r2SCAN+U gives Ni2 O8 Sr3 Y1 (space group Amm2, orthorhombic) a mean Sr Bader volume of 15.4 Å3, a mean Y Bader volume of 13.1 Å3, a mean Ni Bader volume of 6.9 Å3 and a mean O Bader volume of 12.6 Å3.
DFT-r2SCAN predicts that Cu2 Ni5 Pt2 (space group C2/m, monoclinic) has a mean Ni Bader volume of 10.6 Å3, a mean Pt Bader volume of 16.8 Å3 and a mean Cu Bader volume of 10.5 Å3.
DFT-r2SCAN gives Ge6 Mo1 Zr2 (space group C222, orthorhombic) a mean Zr Bader volume of 14.0 Å3, a mean Mo Bader volume of 16.7 Å3 and a mean Ge Bader volume of 18.0 Å3.
DFT-r2SCAN gives Ag1 Cu3 (space group Cmmm, orthorhombic) a mean Cu Bader volume of 12.1 Å3 and a mean Ag Bader volume of 15.6 Å3.
DFT-r2SCAN gives La10 N3 Sn4 (space group I4/mmm, tetragonal) a mean La Bader volume of 24.7 Å3, a mean Sn Bader volume of 46.7 Å3 and a mean N Bader volume of 14.9 Å3.
r2SCAN+U+rVV10 gives Ag2 Br4 Co1 (space group I4̄2m, tetragonal) a mean Ag Bader volume of 21.6 Å3, a mean Co Bader volume of 13.1 Å3 and a mean Br Bader volume of 32.0 Å3.
DFT-r2SCAN gives ordered Hf₀.₅Zr₀.₅Pt (space group Amm2, orthorhombic) a mean Hf Bader volume of 13.3 Å3, a mean Zr Bader volume of 13.2 Å3 and a mean Pt Bader volume of 24.5 Å3.
DFT-r2SCAN predicts that Mg2 Pd9 Rh1 (space group P4/mmm, tetragonal) has a mean Mg Bader volume of 5.3 Å3, a mean Rh Bader volume of 14.8 Å3 and a mean Pd Bader volume of 17.2 Å3.
DFT-r2SCAN gives CaPt2Al (space group Pmmn) a mean Ca Bader volume of 13.9 Å3, a mean Pt Bader volume of 29.6 Å3 and a mean Al Bader volume of 7.5 Å3.
r2SCAN+rVV10 predicts that Fr2 H4 Pd1 (space group P4₂/mnm, tetragonal) has a mean Fr Bader volume of 44.2 Å3, a mean Pd Bader volume of 26.8 Å3 and a mean H Bader volume of 11.2 Å3.
r2SCAN+U gives spinel Ni₃O₄ a mean Ni Bader volume of 8.3 Å3 and a mean O Bader volume of 10.8 Å3.
DFT-r2SCAN predicts that Co3 Cr1 Mn2 (space group Cmmm, orthorhombic) has a mean Cr Bader volume of 10.1 Å3, a mean Mn Bader volume of 10.7 Å3 and a mean Co Bader volume of 12.5 Å3.
DFT-r2SCAN predicts that B1 Be2 H1 O4 (space group Pbca, orthorhombic) has a mean Be Bader volume of 1.4 Å3, a mean H Bader volume of 1.9 Å3, a mean B Bader volume of 1.6 Å3 and a mean O Bader volume of 14.8 Å3.
r2SCAN+U gives Ba1 O15 V10 (space group Cmce, orthorhombic) a mean Ba Bader volume of 23.1 Å3, a mean V Bader volume of 8.0 Å3 and a mean O Bader volume of 11.8 Å3.
DFT-r2SCAN predicts that Fe5 Mn3 (space group Cmmm, orthorhombic) has a mean Mn Bader volume of 12.1 Å3 and a mean Fe Bader volume of 12.5 Å3.
DFT-r2SCAN predicts that ordered K₀.₂₅Na₀.₇₅PaO₃ (space group Im3̄, cubic) has a mean K Bader volume of 17.2 Å3, a mean Na Bader volume of 9.0 Å3, a mean Pa Bader volume of 15.8 Å3 and a mean O Bader volume of 16.0 Å3.
DFT-r2SCAN gives Al1 Fe2 Sc8 (space group C2/m, monoclinic) a mean Sc Bader volume of 15.3 Å3, a mean Fe Bader volume of 36.0 Å3 and a mean Al Bader volume of 42.1 Å3.
DFT-r2SCAN predicts that Ba3 O9 Ru2 Sr1 (space group P3̄m1, trigonal) has a mean Ba Bader volume of 22.9 Å3, a mean Sr Bader volume of 14.6 Å3, a mean Ru Bader volume of 9.8 Å3 and a mean O Bader volume of 13.1 Å3.
DFT-r2SCAN predicts that As2 O12 Zn7 (space group Imma, orthorhombic) has a mean Zn Bader volume of 9.3 Å3, a mean As Bader volume of 6.8 Å3 and a mean O Bader volume of 12.1 Å3.
DFT-r2SCAN predicts that As4 Hf1 Ni1 Pd3 Ti1 Zr1 (space group Pm, monoclinic) has a mean Hf Bader volume of 13.7 Å3, a mean Zr Bader volume of 13.5 Å3, a mean Ti Bader volume of 10.7 Å3, a mean Ni Bader volume of 12.8 Å3, a mean Pd Bader volume of 18.2 Å3 and a mean As Bader volume of 20.7 Å3.
DFT-r2SCAN gives Al1 Mo1 Pd6 (space group P4/mmm, tetragonal) a mean Mo Bader volume of 13.5 Å3, a mean Pd Bader volume of 16.1 Å3 and a mean Al Bader volume of 7.9 Å3.
DFT-r2SCAN gives Cu1 La1 Mg11 (space group C2/m, monoclinic) a mean La Bader volume of 29.6 Å3, a mean Mg Bader volume of 15.6 Å3 and a mean Cu Bader volume of 61.3 Å3.
DFT-r2SCAN gives Mg14 Mn1 Y1 (space group Amm2, orthorhombic) a mean Y Bader volume of 22.1 Å3, a mean Mg Bader volume of 20.3 Å3 and a mean Mn Bader volume of 51.6 Å3.
DFT-r2SCAN predicts that Au4 Ca3 Zn7 (space group C2/m, monoclinic) has a mean Ca Bader volume of 13.6 Å3, a mean Au Bader volume of 27.4 Å3 and a mean Zn Bader volume of 16.3 Å3.